Simulation summary

Ta substituting for Co at the coincidence interface of Si-terminated CoSi2(111) with β-Si3N4(0001), one solute atom per 0.49 nm², matched at 4:1 surface cells, rotated by 0°, Si3N4 strained by -1.2% and -1.2%
functional: r2SCAN meta-GGA
remark: this method missed its lab check; an idealized interface, with no sites tried inside the Si3N4; depends on the coverage, as the cell is narrow; the fracture surfaces are metastable
Rice-Wang change in the work of separation per solute atom (negative if embrittling) (solute on the CoSi2 fracture surface): -0.09 eV
change in the work of separation per area (solute on the CoSi2 fracture surface): -0.03 J/m²

the gas-phase protolysis SiHF2N(CH3)2 + HF → SiF3N(CH3)2 + H2
functional: r²SCAN-D4//ωB97X-D3(BJ)
reaction enthalpy at 298 K: -151.7 kJ/mol

bare (111)-oriented aluminum surface, ordered monolayer of the carboxylic acid C13H26O2 (R-COOH → RCOO* + ½ H2, R = dodecyl), 4.84 molecules per nm², 1 per cell
functional: r²SCAN+rVV10 on rev-vdW-DF2 geometries
remark: not checked against measurements; a thicker slab binds a little more weakly
reaction energy per molecule (from the uncoated surface and the gas, negative if favourable): -2.73 eV

Ru(0001) with no preadsorbed species, band of the symmetric C-H stretch of CH3 bonded to three Ru (one mode per cell) at the reacting site after the step GaMe3 → GaMe2* + Me*, 1.0 nm² cell
functional: r²SCAN+rVV10
remark: such values missed their lab check in r2SCAN+rVV10; the product may have lower forms
harmonic wavenumber: 2772 cm-1
anharmonic wavenumber (Morse estimate): 2629 cm-1
harmonic wavenumber with D in place of H: 1989 cm-1

oxidative addition reaction Ir(Me-amd)(CO)(g) + CH3OH(g) → IrH(Me-amd)(CH3O)(CO)(g), Me-amd: N,N'-dimethylacetamidinate
functional: ωB97X-D3(BJ)
reaction entropy at 298 K and 1 bar: -178.5 J/(mol K)
zero-point contribution to the reaction enthalpy: -0.9 kJ/mol

bixbyite indium sesquioxide [Ia-3], substitutional N impurity at the O site (N_O), charge -1, no free-carrier scattering, 1e20 defects/cm³
functional: r²SCAN + T-matrix and Boltzmann transport
remark: this method missed its lab check on dopants that give free carriers; the defect's scattering is probably a little low
mean phonon-defect scattering rate (0.5 THz): 0.0032 ns⁻¹
mean phonon-defect scattering rate (1 THz): 0.051 ns⁻¹
mean phonon-defect scattering rate (1.5 THz): 0.27 ns⁻¹
mean phonon-defect scattering rate (2 THz): 0.93 ns⁻¹
mean phonon-defect scattering rate (3 THz): 5.4 ns⁻¹
mean phonon-defect scattering rate (4 THz): 10 ns⁻¹

otherwise uncovered (110) GaAs at a lateral lattice strain of −1.5%, reaction H* + H* → H2(g) (recombinative desorption) at two bonded surface atoms (Ga-H and As-H), 1.31 nm² cell
functional: RPBE//r²SCAN+rVV10
remark: not checked against measurements
reaction energy (to the separated products): -0.22 eV
reaction energy (to the adsorbed products, before desorption): -0.12 eV
desorption energy of the gaseous product: -0.09 eV

layered hexagonal (held flat) AlN with Ga on 8.33% of the cation sites and Lu on 8.33% of the cation sites, stress-free, one quasi-random Al40Ga4Lu4N48 cell
functional: GGA-PBEsol
remark: not checked against measurements
energy relative to the wurtzite phase: 198.3 meV per formula unit

the reaction TiCp2* → Ti(Cp)* + (Cp)* on Si-terminated C49-TiSi2(021) (axes a < c < b)
functional: harmonic transition-state theory on r²SCAN+rVV10//rev-vdW-DF2
remark: the same calculation in rev-vdW-DF2 missed its lab check on barriers
log10 of the backward rate constant in s⁻¹ (300 °C, per site at unit coverages): 1.1

amorphous In-Ga-Zn oxide (In:Ga:Zn = 3:2:1), Zn atom (bonded to 4 O; 3.16 Å from the defect) at an O vacancy holding two H (charge 0; as two H on metals; the missing O was bonded to 2 In and 1 Ga; nearest metals Ga at 2.0 Å, In at 2.0 Å, In at 2.2 Å, Ga at 3.2 Å and Ga at 3.4 Å)
functional: LAK on r²SCAN geometries
remark: such values missed their lab check; a learned potential made the glass
quadrupole coupling C_Q of ⁶⁷Zn: 23.9 MHz

zincblende gallium monophosphide [F-43m], substitutional Ti impurity at the Ga site (Ti_Ga), charge -1, spin 1, about Td symmetry, nucleus: Ti with 4 P at 2.45 Å, part of the defect and with the most spin
functional: HSE06 hybrid DFT
net spin on the atom (in its Voronoi cell): 1.635 electrons
net s spin on the atom (in its PAW sphere): 0.014 electrons
net p spin on the atom (in its PAW sphere): 0.012 electrons
net d spin on the atom (in its PAW sphere): 1.370 electrons

rutile SnO2 [P42/mnm], Rh on Sn's site, in its lowest form at each charge
functional: r2SCAN meta-GGA
remark: not checked against measurements
lowest principal value of the elastic dipole (positive if it expands the crystal) (charge -1, Fermi level at the valence band top): -3.0 eV
middle principal value of the elastic dipole (positive if it expands the crystal) (charge -1, Fermi level at the valence band top): -2.3 eV
highest principal value of the elastic dipole (positive if it expands the crystal) (charge -1, Fermi level at the valence band top): -1.4 eV

(OH + H)/Ge(100)-(2×1) (one pair on each dimer, every OH on the same side of the row), etch step (*Ge)2(*GeH)Ge(OH) + H2O(g) → (*Ge)(*GeH)Ge(OH)2 + *GeH (H2O breaking the Ge-Ge back bond), at the Ge that starts bonded to O at 1.80, Ge at 2.44, Ge at 2.45 and Ge at 2.52 Å, whose 2.45 Å bond breaks, 1.28 nm² cell
functional: transition-state theory on HSE06-D3(BJ)//r²SCAN+rVV10 with a ωB97M-V cluster correction
remark: r2SCAN+rVV10 missed its lab check on barriers
log10 of the rate of crossing the barrier in s⁻¹ (from the gas at 1 Torr, per free site, 25 °C): -16.5
log10 of the rate of crossing the barrier in s⁻¹ (from the gas at 1 Torr, per free site, 250 °C): -8.5
log10 of the rate of crossing the barrier in s⁻¹ (from the gas at 1 Torr, per free site, 600 °C): -4.1
log10 of the rate constant of crossing the barrier in s⁻¹ (from the adsorbed state, 25 °C): -16.2
log10 of the rate constant of crossing the barrier in s⁻¹ (from the adsorbed state, 250 °C): -4.0
log10 of the rate constant of crossing the barrier in s⁻¹ (from the adsorbed state, 600 °C): 2.5

the aqueous oxidation of the Ge-Ge bond of GeH(OH)2-GeH3 (a cluster model of germanium) by ClO⁻, 3 further explicit waters, etchant at 1 mol/L, multistep oxidation
functional: r²SCAN-D4/SMD//B3LYP-D4
remark: this method missed its lab check; only the oxidant's O transfer was searched, and its Cl transfer may be much faster; ωB97M-V's barriers for Ge and SiGe are far above those from measured etch rates
Gibbs energy barrier at 25 °C (largest rise from the reactants or any minimum reached first): 40.9 kJ/mol
log10 of the Eyring rate per bond in s⁻¹ (25 °C, 1 mol/L of etchant): 5.6

Si4O5N2 layer on the (001) surface of silicon, O atom (bonded to 2 Si at 1.61 to 1.64 Å with an angle of 152°; 3.4 Å from the defect's centre; 0.6 Å into the amorphous Si4O5N2 from the interface) at an O vacancy with added H (charge +1; 0.1 Å into the Si from the interface) in a stack
functional: PBEsol ΔSCF on HSE06 geometries
remark: atoms' shifts narrowly missed their lab check; one small model of the interface
core-level O 1s binding-energy shift (relative to the same atom without the defect): 0.58 eV
initial-state part of the O 1s shift (relative to the same atom without the defect): 0.65 eV
final-state (screening) part of the O 1s shift (relative to the same atom without the defect): -0.07 eV

AlN(0001), with three F for every four top Al atoms, intact adsorbed MeOH, coverage 1.00 per nm²
functional: r²SCAN on r²SCAN+rVV10 geometries
remark: the slab has an unscreened polarization field; a bond of the surface opens
shift of the vacuum level by the adsorbate (relative to the adsorbate-free surface): -0.18 eV